Mo diffusion in bulk fcc Ir by r²SCAN (remark: this method missed its lab check) -> diffusion barrier of the Mo_IrV_Ir pair 3.04 eV